Calculated properties

Task: estimate the PBEsol+SOC result for Ir4Mn (C2/m) (at 4 GPa).
Answer: total magnetic moment per atom 0.00 μB/atom